Simulation summary

Compound; Space group; Functional; Calculated E_gap [eV]
TaNb2SbO10; Pm; TPSS; 1.56
HgZn3S3Se; P3m1; DFT-HSE06; 1.98